First-principles data

1. BaCd2 (Imma, orthorhombic), r²SCAN geometry, a < b < c setting: LAK + Boltzmann transport with a constant relaxation time (remark: the same calculation in r2SCAN missed its lab check on Hall coefficients for a constant mean free path; the mean Hall coefficient's sign depends on the scattering that is assumed) ordinary weak-field Hall coefficient at 295 K (negative if electron-like) (field along a) -3.29 ×10⁻¹⁰ m³/C, ordinary weak-field Hall coefficient at 295 K (negative if electron-like) (field along b) 14.5 ×10⁻¹⁰ m³/C, ordinary weak-field Hall coefficient at 295 K (negative if electron-like) (field along c) 3.02 ×10⁻¹⁰ m³/C, ordinary weak-field Hall coefficient at 295 K (negative if electron-like) (averaged over directions) 4.75 ×10⁻¹⁰ m³/C
2. TaNi2 (I4/mmm), r2SCAN structure: LAK + Boltzmann transport with a constant relaxation time (remark: the same calculation in r2SCAN missed its lab check on Hall coefficients for a constant mean free path; the lattice has imaginary phonons at 295 K in one or more functionals) ordinary weak-field Hall coefficient at 295 K (negative if electron-like) (field along a) 2.65 ×10⁻¹⁰ m³/C, ordinary weak-field Hall coefficient at 295 K (negative if electron-like) (field along c) 2.10 ×10⁻¹⁰ m³/C, ordinary weak-field Hall coefficient at 295 K (negative if electron-like) (averaged over directions) 2.47 ×10⁻¹⁰ m³/C
3. AsPtY (P63/mmc, hexagonal), r2SCAN-relaxed structure: r2SCAN + Boltzmann transport with a constant mean free path (remark: this method missed its lab check; the bands' parts of the mean Hall coefficient nearly cancel, so unequal scattering could change even its sign; so anisotropic that a polycrystal's value can lie far from the mean) ordinary weak-field Hall coefficient at 295 K (negative if electron-like) (field along a) -7.82 ×10⁻¹⁰ m³/C, ordinary weak-field Hall coefficient at 295 K (negative if electron-like) (field along c) 23.7 ×10⁻¹⁰ m³/C, ordinary weak-field Hall coefficient at 295 K (negative if electron-like) (averaged over directions) 2.69 ×10⁻¹⁰ m³/C
4. Cu4MgY (F-43m, cubic), r2SCAN-relaxed structure: HSE06 + Boltzmann transport with a constant relaxation time (remark: the same calculation in r2SCAN missed its lab check on Hall coefficients for a constant mean free path) ordinary weak-field Hall coefficient at 295 K (negative if electron-like) -1.37 ×10⁻¹⁰ m³/C